When La₂TaSbO₈ [P2] is calculated with DD-RSH-CAM with spin-orbit coupling, the calculated bandgap difference (lowest direct − fundamental, DD-RSH-CAM) is 0.00 eV.

When Na2O2 [P-62m] is calculated with DD-RSH-CAM, the calculated bandgap difference (lowest direct − fundamental, DD-RSH-CAM) is 0.46 eV.

When Ca₃(CN₂)Te₂ [C2/m] is calculated with DD-RSH-CAM with spin-orbit coupling, the calculated bandgap difference (lowest direct − fundamental, DD-RSH-CAM) is 0.38 eV.

When ordered Mg₀.₂₅Zn₀.₇₅S [P4̄3m] is calculated with DD-RSH-CAM with spin-orbit coupling, the calculated bandgap difference (lowest direct − fundamental, DD-RSH-CAM) is 0.00 eV.

We ran DD-RSH-CAM with spin-orbit coupling on K₄HgAs₂ [R3̄m] and found that its calculated bandgap difference (lowest direct − fundamental, DD-RSH-CAM) is 0.00 eV.

We ran DD-RSH-CAM with spin-orbit coupling on ordered ZnTe₀.₅S₀.₅ [P4̄m2] and found that its calculated bandgap difference (lowest direct − fundamental, DD-RSH-CAM) is 0.00 eV.

When LaBN₂ [R3̄c] is calculated with DD-RSH-CAM with spin-orbit coupling, the calculated bandgap difference (lowest direct − fundamental, DD-RSH-CAM) is 0.00 eV.

When Ag2S [Cmcm] is calculated with DD-RSH-CAM with spin-orbit coupling, the calculated bandgap difference (lowest direct − fundamental, DD-RSH-CAM) is 0.44 eV.

We ran DD-RSH-CAM with spin-orbit coupling on Cs₃Al₂F₉ [R3m] and found that its calculated bandgap difference (lowest direct − fundamental, DD-RSH-CAM) is 0.18 eV.

When SrCa₂F₆ [P3̄m1] is calculated with DD-RSH-CAM with spin-orbit coupling, the calculated bandgap difference (lowest direct − fundamental, DD-RSH-CAM) is 0.18 eV.

When LuGeSe₃ [R3̄] is calculated with DD-RSH-CAM with spin-orbit coupling, the calculated bandgap difference (lowest direct − fundamental, DD-RSH-CAM) is 0.09 eV.

We ran DD-RSH-CAM with spin-orbit coupling on BaPb(CO₃)₂ [Pm] and found that its calculated bandgap difference (lowest direct − fundamental, DD-RSH-CAM) is 0.27 eV.